Computed values

[PET-OMat-S (machine-learned potential)] Al3PAsSb in #44: ΔHf = -0.37 eV/atom
[PBEsol] InTlBi2 in P3m1: ΔHf = 0.17 eV/atom
[MACE-MPA-0 (machine-learned potential)] TaNb2N3 in #65: ΔHf = -0.93 eV/atom
[r2SCAN] Nb4Te3 in #166 (remark: doubtful: it includes the strain energy of another functional's geometry): ΔHf = 0.09 eV/atom
[PBE] Mo2Nb3C2N3 in #38: ΔHf = -0.71 eV/atom
[PBEsol] LiNbNCl in #187: ΔHf = -0.86 eV/atom
[PBE+U] Gd4IrIn in F-43m: ΔHf = -0.51 eV/atom
[r2SCAN] FePtLiNi in #47 (remark: doubtful: it includes the strain energy of another functional's geometry): ΔHf = -0.25 eV/atom
[optB88-vdW] In5ScN6 in #25 (remark: doubtful: it includes the strain energy of another functional's geometry): ΔHf = -0.47 eV/atom
[SevenNet-l3i5 (machine-learned potential)] cubic perovskite LaCuO3, P4/mmm starting geometry: ΔHf = -1.98 eV/atom
[PBE+U] Ag2Zr2CrF14 in #5: ΔHf = -3.17 eV/atom
[PET-OMat-S (machine-learned potential)] GeSi11 in #8: ΔHf = 0.01 eV/atom
[MACE-MPA-0 (machine-learned potential)] InNa3S2 in #47: ΔHf = -0.63 eV/atom
[r2SCAN] LiCaSn2 in #216 (remark: doubtful: it includes the strain energy of another functional's geometry): ΔHf = -0.25 eV/atom
[PET-OMat-S (machine-learned potential)] Au2SiS3 in Cc: ΔHf = -0.35 eV/atom
[r2SCAN] In3Bi in #225: ΔHf = 0.06 eV/atom
[PBE] BaSrTiNbO6 in #216 (remark: doubtful: it includes the strain energy of another functional's geometry): ΔHf = -2.99 eV/atom
[PBEsol] tetragonal potassium hexafluoroantimonate in #132: ΔHf = -2.59 eV/atom
[vdW-DF] ZrSi4C2Ge3 in #160 (remark: doubtful: it includes the strain energy of another functional's geometry): ΔHf = 0.30 eV/atom
[PBE] Dy3FeGe2 in Pnma: ΔHf = -0.63 eV/atom
[PBE] Li2CuSb in #225: ΔHf = -0.30 eV/atom
[LAK] HfVO4 in #14 (remark: doubtful: it includes the strain energy of another functional's geometry): ΔHf = -3.28 eV/atom
[WC] SrPbRu2O6 in I-42m (remark: doubtful: it includes the strain energy of another functional's geometry): ΔHf = -1.56 eV/atom
[PET-OMat-S (machine-learned potential)] Ga2InAlP4 in #156, P3m1 ordered phase, 30% dissimilar pairs: ΔHf = -0.40 eV/atom
[PET-OMat-S (machine-learned potential)] CdHg3SeTe3 in #123: ΔHf = -0.07 eV/atom
[PBEsol] InAl2Bi3 in #156: ΔHf = 0.10 eV/atom
[rSCAN] Hf2ZrC3 in I4/mmm (remark: doubtful: it includes the strain energy of another functional's geometry): ΔHf = -1.14 eV/atom
[PBEsol] MoReSe4 in P-6m2 (remark: doubtful: it includes the strain energy of another functional's geometry): ΔHf = -0.41 eV/atom
[PET-MAD-S 1.6+D3(BJ) (machine-learned potential)] CsAu3PCl in #156 (remark: doubtful: it relaxed to a cell whose proportions differ from the given one's by over 8%): ΔHf = -0.42 eV/atom
[PBE] IrIn6Ge2O8 in Fm-3m: ΔHf = -1.24 eV/atom
[r2SCAN] Sc3C2F in #164, P3m1 ordered phase, 17% dissimilar pairs: ΔHf = -1.21 eV/atom
[r2SCAN] PbCuSe2 in #123: ΔHf = -0.15 eV/atom